Relaxed structures from a DFT study of one NO molecule in amorphous SiO2 of ordinary density, built by bond switching

They can include metastable forms, forms that only their symmetry keeps from distorting, and reference structures, such as a clean host or a free molecule. Many lattices were held, and may come from another functional. Learned potentials proposed many of the starting structures, and made any amorphous part.

A cell of the film with one added NO (1 N, 73 O and 36 Si atoms, net moment 1 μB), relaxed in r2SCAN+rVV10:
110
Lattice="11.4736 -0.0579 0.1384 -0.0578 11.8644 0.1829 0.1383 0.1832 11.6445" pbc="T T T"
O 4.265 7.229 0.294
O 5.968 10.276 0.278
O 9.343 9.617 0.515
Si 4.936 3.079 0.728
O 6.518 2.791 0.794
O 9.509 4.288 0.76
Si 0.614 0.988 0.893
O 11.339 2.353 0.946
O 10.986 11.581 0.974
O 8.818 1.752 1.065
O 4.756 4.555 1.377
Si 9.919 2.889 1.478
O 4.115 1.975 1.596
O 2.129 8.24 1.586
Si 3.678 7.799 1.669
Si 10.214 10.34 1.66
Si 5.691 10.152 1.86
O 4.499 9.11 2.117
O 11.263 9.255 2.228
O 1.272 0.749 2.329
O 5.339 11.617 2.402
O 3.825 6.596 2.749
Si 1.188 8.882 2.743
O 6.958 9.591 2.673
Si 4.612 1.013 2.812
Si 4.84 5.346 2.799
O 9.237 10.828 2.87
O 10.107 3.15 3.047
O 6.32 5.951 3.189
O 1.92 10.185 3.367
O 3.395 0.498 3.739
O 5.635 1.877 3.705
O 8.889 5.371 3.715
Si 8.147 9.928 3.685
Si 1.856 11.763 3.719
O 0.991 7.742 3.863
O 4.449 4.277 3.971
Si 10.085 4.348 4.116
O 8.878 8.539 4.136
O 11.446 5.229 4.193
Si 7.392 5.434 4.299
Si 5.495 3.204 4.61
O 6.942 3.918 4.67
O 1.027 0.115 4.864
Si 0.389 6.633 4.854
N 4.843 9.017 4.977
O 7.628 10.606 5.086
O 4.059 8.192 5.224
O 10.806 9.864 5.284
O 9.831 3.605 5.52
Si 9.788 8.604 5.485
O 9.986 0.488 5.665
O 7.456 6.252 5.712
O 10.545 7.212 5.72
O 1.42 6.276 6.029
Si 11.176 11.298 5.959
O 5.036 2.745 6.082
O 7.424 1.706 6.35
Si 8.833 0.963 6.727
O 8.825 8.956 6.745
Si 7.744 10.158 6.669
O 5.322 0.235 6.822
Si 5.916 1.722 6.974
Si 9.78 3.591 7.124
Si 7.466 5.721 7.252
O 3.639 6.264 7.34
O 6.334 9.729 7.33
O 0.107 11.02 7.342
Si 2.06 6.595 7.463
O 8.593 4.599 7.564
O 6.009 5.095 7.551
O 8.287 11.42 7.551
O 9.532 2.076 7.674
O 11.229 4.023 7.666
O 3.777 10.141 7.739
O 1.961 8.167 7.835
Si 5.237 10.784 7.929
Si 4.595 5.366 8.264
O 7.707 6.939 8.271
O 5.746 2.157 8.541
O 3.856 3.967 8.506
O 1.369 5.735 8.662
Si 2.819 9.248 8.681
Si 0.399 11.055 8.922
Si 0.375 4.487 8.963
O 0.656 0.749 9.106
O 3.203 1.583 9.203
Si 4.396 2.674 9.297
O 1.732 10.232 9.357
O 5.594 11.18 9.466
O 1.168 3.258 9.657
O 4.795 6.077 9.701
O 3.841 8.547 9.725
Si 1.707 1.735 9.821
O 10.635 10.349 9.843
Si 7.849 7.229 9.851
O 10.579 4.87 10.009
O 9.098 8.213 10.1
O 8.041 10.573 10.121
Si 4.881 7.518 10.417
O 6.459 7.922 10.36
O 8.448 3.224 10.478
O 8.172 5.846 10.638
Si 9.339 9.74 10.553
Si 6.698 11.259 10.652
O 4.636 3.123 10.828
Si 9.214 4.631 10.842
O 7.153 0.907 10.909
O 1.851 1.256 11.364
Si 7.799 2.213 11.593

A cell of the film with one added NO (1 N, 73 O and 36 Si atoms, net moment 1 μB), relaxed in r2SCAN+rVV10:
110
Lattice="11.4736 -0.0579 0.1384 -0.0578 11.8644 0.1829 0.1383 0.1832 11.6445" pbc="T T T"
O 4.325 7.336 0.297
O 6.024 10.377 0.272
O 9.385 9.726 0.5
Si 4.981 3.183 0.722
O 6.563 2.893 0.79
O 9.55 4.392 0.755
Si 0.661 1.096 0.88
O 11.381 2.457 0.925
O 11.037 11.681 0.978
O 8.862 1.854 1.058
O 4.799 4.66 1.371
Si 9.965 2.991 1.467
O 4.158 2.081 1.591
O 2.173 8.327 1.577
Si 10.258 10.438 1.649
Si 3.729 7.907 1.671
Si 5.734 10.257 1.852
O 4.528 9.233 2.108
O 11.3 9.341 2.209
O 1.327 0.876 2.316
O 5.398 11.728 2.389
Si 1.23 8.981 2.724
O 6.988 9.681 2.678
Si 4.66 1.117 2.801
Si 4.894 5.452 2.791
O 3.889 6.71 2.757
O 9.277 10.921 2.858
O 10.162 3.249 3.036
O 6.382 6.045 3.172
O 1.955 10.297 3.329
O 3.446 0.59 3.727
O 5.682 1.98 3.698
O 8.945 5.471 3.708
Si 8.189 10.02 3.675
Si 1.9 11.871 3.698
O 1.038 7.853 3.858
O 4.51 4.385 3.967
O 0.025 5.392 4.039
Si 10.141 4.448 4.104
O 8.92 8.632 4.125
Si 7.448 5.532 4.288
Si 5.552 3.307 4.602
O 7.001 4.016 4.664
O 1.072 0.203 4.844
Si 0.436 6.738 4.842
O 1.902 3.153 5.077
O 7.664 10.694 5.077
O 10.845 9.962 5.27
O 9.893 3.704 5.509
Si 9.831 8.7 5.474
O 10.033 0.589 5.649
O 7.505 6.355 5.699
O 10.589 7.308 5.709
Si 11.221 11.394 5.944
O 1.465 6.382 6.018
O 5.086 2.845 6.072
N 1.99 2.999 6.229
O 7.47 1.802 6.34
Si 8.881 1.061 6.714
O 8.871 9.051 6.735
Si 7.789 10.253 6.662
O 5.365 0.335 6.815
Si 5.963 1.821 6.968
Si 9.817 3.691 7.113
Si 7.508 5.825 7.239
O 3.685 6.366 7.318
O 6.381 9.828 7.321
O 0.152 11.116 7.325
O 8.625 4.692 7.546
O 6.05 5.205 7.537
Si 2.106 6.695 7.454
O 8.34 11.516 7.537
O 9.579 2.174 7.66
O 11.258 4.138 7.662
O 3.823 10.236 7.726
O 2.009 8.266 7.832
Si 5.283 10.879 7.919
Si 4.639 5.477 8.254
O 7.757 7.038 8.261
O 5.794 2.261 8.532
O 3.908 4.077 8.507
O 1.413 5.837 8.652
Si 2.866 9.351 8.675
Si 0.446 11.158 8.906
Si 0.418 4.592 8.956
O 0.702 0.853 9.085
O 3.252 1.689 9.191
Si 4.444 2.78 9.29
O 1.777 10.338 9.344
O 5.638 11.278 9.458
O 1.212 3.36 9.642
O 4.835 6.194 9.689
O 3.884 8.66 9.73
Si 1.753 1.838 9.801
Si 7.896 7.333 9.841
O 10.682 10.455 9.83
O 10.626 4.974 10.008
O 9.145 8.318 10.086
O 8.086 10.679 10.105
O 6.507 8.028 10.349
Si 4.928 7.629 10.415
O 8.491 3.329 10.471
Si 9.384 9.846 10.538
O 8.218 5.952 10.631
Si 6.744 11.361 10.642
O 4.684 3.224 10.823
Si 9.258 4.735 10.837
O 7.197 1.01 10.9
O 1.893 1.357 11.345
Si 7.842 2.316 11.587
